According to MACE-MPA-0 (machine-learned potential), ordered InAs0.875Sb0.125 (I-42m, no. 121) has an elastic modulus C44 of 28.50 GPa, a Poisson's ratio (Voigt–Reuss–Hill average) of 0.327, a Vickers hardness (empirical model) of 2.919 GPa, a polycrystalline longitudinal sound velocity of 3.759 km s⁻¹, a transverse elastic wave velocity in the polycrystal of 1.905 km s⁻¹ and a θD from elastic constants of 203.5 K.